Simulation summary

r2SCAN meta-GGA gives BaGe2O2N2 in Pbcn an O 2p orbital occupancy per atom of 5.2, a mean energy of the filled oxygen 2p states measured from the valence band edge of -1.61 eV, a N 2p orbital occupancy per atom of 4.4 and a mean energy of the filled nitrogen 2p states measured from the valence band edge of -2.72 eV.
r2SCAN meta-GGA predicts that Ta6V5Ru in Immm has a formation energy per atom of -0.12 eV per atom.
r²SCAN+rVV10 shifted to the HSE06 gap gives C15H15Br2Cu2N3O3 in P-1 a calculated absorption onset relative to the band gap of 0.01 eV, a photon energy hν at the 10 per micron onset of direct absorption of 2.62 eV, a direct contribution to the absorption coefficient at 589 nm of 0.00 per μm and a maximum theoretical PV efficiency for a 0.5-micrometer-thick absorber (direct absorption only) of 16.2 %.
r²SCAN with spin–orbit coupling predicts that Sr2Ca2SbAsO in I4mm has a SOC-induced valence-band spin splitting of 0.00 meV and a conduction-electron spin splitting of 0.00 meV.